rev-vdW-DF2 predicts that HCl at Ni-terminated Ni2Si(100) (δ phase, b < a < c axis convention) precovered by 2.9 PF3 per nm² (slab cell with a surface area of 1.05 nm²) has a minimum bond length from adsorbed-species chlorine to surface nickel of 2.31 angstrom and an intramolecular Cl–H bond length of the adsorbed species of 1.30 angstrom.